First-principles data

Al₂GaZr (I4/mmm, #139), P = 5 GPa
functional: HSE06
electronic DOS in a window of about ±0.2 eV centered on the Fermi energy: 0.251 states/eV per atom
average electron speed at the Fermi level: 8.120 10⁵ m/s

Cu₃V (I4/mmm, #139), constrained to the VNi₃ lattice
functional: HSE06
electronic DOS in a window of about ±0.2 eV centered on the Fermi energy: 0.317 states/eV per atom
near-E_F spin polarization: 17.37 %
largest local spin magnetic moment μ_spin: 2.027 μB